DFT results

compound; symmetry; functional; ⟨dNN⟩ (Nb site, 6-fold coordination) [Å]
HfNbSe4; P2/m; PBE+D3(BJ); 2.613